Formula, Space group, Functional, L*, Colour parameter a*, b* value, CIELAB chroma C*
Y2MgSb4, "P-4m2, tetragonal", r²SCAN+rVV10, 71, 1, -2, 2
LaRh3Si2, "P6/mmm, hexagonal", r²SCAN, 81, -5, 15, 16
Ba2Sr2PdAu2, "C2/m, monoclinic", r²SCAN, 75, -5, 25, 25
Mg6CuAg, "I4/mmm, tetragonal", r²SCAN, 94, -1, -1, 2
Ba2Pt4In3Bi, "P-4m2, tetragonal", r²SCAN, 82, 1, 15, 15
Ca2NiAl3, "R-3m, rhombohedral", r²SCAN, 82, -5, 3, 6
Ti2GaAl2, "P4/m, tetragonal", r²SCAN, 76, 0.00, 2, 2
CaAg4ZnGa2, R-3m, r²SCAN, 86, 3, 7, 7